DFT results

low-cristobalite SiO2(101) (single-silanol coverage: 4.9 nm⁻²), band of the bend of OH bonded to Sn (mixed with the bend of OH bonded to Si; one mode per cell) at the reacting site after the step Sn-O-H* + HfCl4 → Sn-O-HfCl3* + HCl (earlier: SnCl4 binds at O-H and loses Cl as HCl, then H2O replaces the grafted group's Cl with OH, releasing HCl (three times)), cell area 1.6 nm²
functional: PBEsol
remark: such values missed their lab check in r2SCAN+rVV10; the product may have lower forms
ω_harm: 888 cm-1

bare Ir(111), band of the Ir-H stretch of IrH bonded to 9 Ir (one mode per cell) at the reacting site after the step H2O → OH* + H* (H2O dissociates at a bond to H), 1.0 nm² cell
functional: r²SCAN+rVV10
remark: such values missed their lab check in r2SCAN+rVV10; the product may have lower forms
ω_harm: 2134 cm-1
ν_anh (Morse estimate): 2047 cm-1
ν̃_harm with H replaced by ²H: 1513 cm-1

diamond cubic Si [Fd-3m], As on Si's site next to As on Si's site, net spin 1 μB at charge +1 and 0 μB at charge 0
functional: r2SCAN
remark: it has rearranged away from the named sites; the pair isn't bound at some charges; this method missed its lab check
transition level ε(1+/0) measured from the VBM: 0.65 eV
transition level ε(1+/0) measured down from the CBM: 0.12 eV

the gas-phase dissociative ionization e⁻ + PtCl2(PMe3) → PtCl2⁺ + PMe3 + 2 e⁻
functional: ωB97M-V//ωB97X-D3(BJ)
remark: not checked against measurements
thermodynamic energy threshold E_thr at 0 K: 13.60 eV